Calculated properties

Calculations on SnCSi (P3m1) with PBEsol yield an average DOS within approximately ±0.4 eV of the Fermi level of 0.282 states/eV per atom. With WC, we obtain for T2-Ta₅B₂Si an average DOS within approximately ±0.4 eV of the Fermi level of 0.355 states/eV per atom. With PBE, we obtain for Co₃Se₄ (Fd-3m, no. 227) (with the lattice vectors of Co₃S₄) an average DOS within approximately ±0.4 eV of the Fermi level of 0.487 states/eV per atom. Calculations on Hf₄Co₇Ge₆ (Im-3m, no. 229) (under biaxial strain of -2.4% in the (110) plane) with PBE (remark: doubtful: the average over energy may be far from the value at the Fermi level itself, and can even change the other way) yield an average DOS within approximately ±0.4 eV of the Fermi level of 0.431 states/eV per atom. Calculations on TaNbV2N4 (Pm) (+1.5% uniaxial strain along [100], other dimensions held) with LDA yield an average DOS within approximately ±0.4 eV of the Fermi level of 0.179 states/eV per atom. Calculations on Ti₂Pt₂SSe₇ (P3m1, no. 156) (+3.6% shear, axes [1-100] and [11-20]) with PW91 yield an average DOS within approximately ±0.4 eV of the Fermi level of 0.298 states/eV per atom. With PBEsol, we obtain for Ti₂CoNiSi₂ (Amm2, no. 38) (+3% (010) biaxial strain, out-of-plane dimension fixed) an average DOS within approximately ±0.4 eV of the Fermi level of 0.769 states/eV per atom, a strain energy Es of 30.15 meV/atom and an average in-plane stress (tensile positive) of 11.76 GPa. With rSCAN, we obtain for HfNb₃O₈ (Immm, no. 71) (6 GPa) an average DOS within approximately ±0.4 eV of the Fermi level of 0.425 states/eV per atom. Calculations on Ta₄W₄SiCN₄ (C222, no. 21) (with the lattice vectors of Ta₄Nb₄SiCN₄) with PBE yield an average DOS within approximately ±0.4 eV of the Fermi level of 0.481 states/eV per atom. Calculations on VNb2TaO8 (P2/m) (-1% biaxial strain in the (100) plane) with PBE (remark: doubtful) yield an average DOS within approximately ±0.4 eV of the Fermi level of 0.447 states/eV per atom and a spin polarization near the Fermi level of 34.10 %. Calculations on Pb₂CGe (P3m1, no. 156) with vdW-DF yield an average DOS within approximately ±0.4 eV of the Fermi level of 0.427 states/eV per atom. Calculations on Zr₃VO₈ (Pm-3m, no. 221) with PBEsol yield an average DOS within approximately ±0.4 eV of the Fermi level of 0.213 states/eV per atom, a spin polarization near the Fermi level of 99.73 % and a largest local spin magnetic moment μ_spin of 0.920 μ_B. Calculations on Li₈VO₆ (R-3, no. 148) (2.5 GPa) with LAK yield an average DOS within approximately ±0.4 eV of the Fermi level of 0.185 states/eV per atom, a spin polarization near the Fermi level of 100 % and a largest local spin magnetic moment μ_spin of 1.006 μ_B. With PBEsol, we obtain for TiHf2NbO8 (Pmmm) (+2.4% biaxial strain in the (100) plane) (remark: doubtful) an average DOS within approximately ±0.4 eV of the Fermi level of 0.266 states/eV per atom, a spin polarization near the Fermi level of 19.85 % and a strain energy Es of 14.62 meV/atom. With LAK, we obtain for V₃Se₄ (C2/m, no. 12) (opposite spins on successive (010) layers) an average DOS within approximately ±0.4 eV of the Fermi level of 0.320 states/eV per atom and a largest local spin magnetic moment μ_spin of 1.874 μ_B. Calculations on GeBiGa₃Te₇ (P3m1, no. 156) with LDA yield an average DOS within approximately ±0.4 eV of the Fermi level of 0.413 states/eV per atom.